Calculated properties

DFT (r2SCAN) run on Fe3 Mn1 [P-6m2, #187] finished: lowest plasmon = 6.65 eV
DFT (r2SCAN) run on Ag3 Al1 Sc4 [P4/mmm, #123] finished: lowest plasmon = 11.81 eV, width of hyperbolic range = 0.00 eV
DFT (r2SCAN) run on C6 Nb1 Ta5 [C2/m, #12] finished: lowest plasmon = 18.27 eV
DFT (r2SCAN) run on La2RhCu [P21/m] finished: lowest plasmon = 10.53 eV, width of hyperbolic range = 0.00 eV
DFT (r2SCAN) run on Ge2 La1 Rh1 [Cmcm, #63] finished: lowest plasmon = 13.17 eV, width of hyperbolic range = 0.00 eV
DFT (r2SCAN) run on Ir1 Zr3 [I-42m, #121] finished: lowest plasmon = 15.92 eV, width of hyperbolic range = 0.00 eV
DFT (r2SCAN) run on Ca3MgIn2 [Cmmm] finished: lowest plasmon = 10.34 eV
DFT (r2SCAN) run on CsCl-type MgPd [Pm-3m] finished: lowest plasmon = 12.39 eV
DFT (r2SCAN) run on CoGaAl2 [Cmcm] finished: lowest plasmon = 16.53 eV, width of hyperbolic range = 0.00 eV
DFT (r2SCAN) run on Be22 Mo1 [Fd-3m, #227] finished: lowest plasmon = 19.62 eV
DFT (r2SCAN) run on Ni3 P1 [Pnma, #62] finished: lowest plasmon = 20.56 eV
DFT (r2SCAN) run on Pt1 Yb1 [Pnma, #62] finished: lowest plasmon = 11.31 eV, width of hyperbolic range = 0.00 eV
DFT (r2SCAN) run on V3GaC [Cmcm] finished: lowest plasmon = 19.14 eV, width of hyperbolic range = 0.00 eV
DFT (r2SCAN) run on Co2GaAl [P4/mmm] finished: lowest plasmon = 19.06 eV
DFT (r2SCAN) run on Hf1 Pt5 Sb1 [P4/mmm, #123] finished: lowest plasmon = 21.71 eV, width of hyperbolic range = 0.00 eV
DFT (r2SCAN) run on Pt3 Zr5 [P6₃/mcm, #193] finished: lowest plasmon = 13.36 eV, width of hyperbolic range = 0.00 eV